Task: estimate the DFT-PBEsol result for Ba₂SrTi₃O₉ (Amm2, No. 38).
Answer: maximum first-shell bond length around titanium 2.114 Å